First-principles data

LAK on r²SCAN geometries predicts that an O atom (neighbours Zn at 1.94 Å (which has 4 O), In at 2.08 Å (6 O), In at 2.21 Å (6 O), In at 2.28 Å (6 O); 2.69 Å from the defect) at interstitial H (charge -1; as H on metal; nearest metals In at 1.8 Å, Zn at 2.0 Å, Ga at 2.7 Å, In at 2.8 Å and Zn at 2.9 Å) in In-Ga-Zn oxide (amorphous, 3:1:2 metal atomic ratio) (remark: such values missed their lab check; a learned potential made the glass; usually not the lowest form at this charge; includes a lasting rearrangement of the glass; the sign means little, as η is near 1) has a ¹⁷O QCC (C_Q) of -2.50 MHz and an asymmetry parameter of the nuclear quadrupole interaction of 0.85.
r²SCAN+rVV10 predicts that planar-constrained hexagonal h-AlN with 8.33% of the cations replaced by Be and 8.33% by Ge (unstressed, disorder represented by a single Al₄₀Be₄Ge₄N₄₈ quasirandom cell) has a mean Bader net atomic charge on aluminum of 2.53 e, a mean Bader net atomic charge on beryllium of 1.75 e, a mean Bader net atomic charge on germanium of 2.18 e and a mean Bader net atomic charge on nitrogen of -2.43 e.
HSE06 hybrid DFT predicts that Ga-site K in β-gallium oxide (Q = +2, S = 2, Ga site, CN 4, avg. d(Ga–O) = 1.84 Å, ~C1) (remark: a lower, rearranged state exists; the ground state is unsure) has a total gallium spin population of -0.08 electrons, a total potassium spin population of 0.08 electrons and a total oxygen spin population of 4.00 electrons.
r²SCAN+rVV10 predicts that the etch step (*Si)2(*SiCl)SiCl + FNO(g) → (*Si)(*SiCl)SiClF + *Si(NO) (FNO breaking the Si-Si back bond) on Si(100)-(2×1), with one Cl on each dimer atom (1.18 nm² cell) (remark: its k-points omit Γ, so the gap may be too wide) has a slab HOMO energy vs. vacuum before the reaction step of -6.21 eV and a slab LUMO energy vs. vacuum before the reaction step of -4.71 eV.